Ni replacing Cd in cadmium telluride was studied in DD-RSH-CAM, where its distance from the Ni atom to its nearest neighbour, Te (charge 0) equals 2.70 Å and its displacement of the Ni atom from the lattice site (charge 0) equals 0.07 Å.